First-principles data

1. (141)-oriented Ca<sub>2</sub>Sc<sub>2</sub>O<sub>5</sub> surface (Pnma): r²SCAN+rVV10 surface energy 1.51 J/m²
2. (0001)-oriented LaZn<sub>3</sub>As<sub>3</sub> surface (R-3): DFT-r2SCAN surface energy 0.58 J/m²
3. La2YO3 (P-3m1), (10-13) surface: r²SCAN+rVV10 surface energy 1.26 J/m²
4. (100)-oriented GaAlS<sub>3</sub> surface (Pnma): r²SCAN+rVV10 surface energy 0.38 J/m²
5. (201)-oriented IrPS surface (P2<sub>1</sub>3): r²SCAN+rVV10 surface energy 2.33 J/m²
6. (010)-oriented lithium metaantimonate surface (Pnna): DFT-r2SCAN surface energy 1.32 J/m²
7. Ba2O (P-3m1), (0001) surface: r²SCAN+rVV10 surface energy 0.49 J/m²
8. (0001)-oriented Nb<sub>2</sub>CSe<sub>2</sub> surface (R-3m): DFT-r2SCAN surface energy 0.05 J/m²
9. Sc3Ni2Ga9 (Immm), (130) surface, no spin: DFT-r2SCAN surface energy 1.19 J/m²
10. Na2S·5H2O (Cmcm), (112) surface: r²SCAN+rVV10 surface energy 0.39 J/m²
11. (0001)-oriented Sc<sub>2</sub>CS surface (P6<sub>3</sub>/mmc): DFT-r2SCAN surface energy 1.58 J/m²
12. (10-18)-oriented Sc<sub>2</sub>Ti<sub>3</sub>B<sub>2</sub>C<sub>4</sub> surface (P6<sub>3</sub>/mmc): DFT-r2SCAN surface energy 2.68 J/m²